| Compound | Space group | Method | ΔE_mix vs. I4/mmm Sr2As and I4/mmm Ca2As [meV atom⁻¹] |
|---|---|---|---|
| ordered Sr0.5Ca1.5As | Immm | HSE | 63.45 |
| ordered Sr1.75Ca0.25As | C2/m | SCAN+rVV10 | -8.548 |